DFT results

1. VLiF<sub>3</sub> [R3c, no. 161]: DFT-r2SCAN formation energy per atom -3.09 eV/atom
2. InAs<sub>2</sub>Te(102) slab [P4/mmm, no. 123]: r²SCAN+rVV10 (remark: perhaps lowered by a distortion) surface energy γ 0.20 J/m²